Simulation summary

PBE+U gives Pt3V4O13 (R3m) an a-axis lattice constant of 7.073 Å and a c-axis length of 19.34 Å.
DFT (r2SCAN) predicts that ZrTa<sub>3</sub>Nb<sub>4</sub>N<sub>8</sub> (P3m1, No. 156) (at 6 GPa) has an a-axis lattice constant of 2.967 Å, a c-axis length of 22.27 Å, a density of 10.93 g/cm3, a mean nearest-neighbor separation of 2.195 Å, a minimum first-shell coordination distance d<sub>min</sub> of Nb of 2.165 Å and a longest Nb bond length in the first coordination shell of 2.218 Å.
PBE+U gives BaSr<sub>2</sub>Cr<sub>2</sub>O<sub>6</sub> (I4/mmm, No. 139) an a-axis lattice constant of 3.980 Å and a c-axis length of 20.75 Å.
DFT-PBEsol gives CuSbOSe (R3m) (at 8 GPa) an a-axis lattice constant of 3.865 Å, a c-axis length of 15.36 Å, a density of 7.027 g/cm3, a mean nearest-neighbor separation of 2.217 Å, a minimum first-shell coordination distance d<sub>min</sub> of Sb of 2.236 Å and a longest Sb bond length in the first coordination shell of 2.236 Å.
DFT-PBEsol predicts that ScGe2NbO8 (I-4) (-1% uniaxial strain along [001]) has an a-axis lattice constant of 4.803 Å, a c-axis length of 10.31 Å, a density of 5.742 g/cm3, a mean nearest-neighbor separation of 1.831 Å, a minimum first-shell coordination distance d<sub>min</sub> of Nb of 2.031 Å and a longest Nb bond length in the first coordination shell of 2.181 Å.
DFT-PBEsol gives YLaCo<sub>2</sub>Si<sub>2</sub> (P4mm, No. 99) an a-axis lattice constant of 3.936 Å, a c-axis length of 6.993 Å, a density of 6.158 g/cm3, a mean nearest-neighbor separation of 2.512 Å, a minimum first-shell coordination distance d<sub>min</sub> of Y of 2.866 Å and a longest Y bond length in the first coordination shell of 3.263 Å.
DFT-PBE predicts that NiBSi<sub>9</sub>C<sub>9</sub> (P3m1, No. 156) has an a-axis lattice constant of 3.102 Å and a c-axis length of 25.72 Å.
DFT-PBE gives Co<sub>2</sub>NiSi<sub>6</sub> (P-3m1, No. 164) an a-axis lattice constant of 3.791 Å, a c-axis length of 9.349 Å, a density of 4.925 g/cm3 and a mean nearest-neighbor separation of 2.304 Å.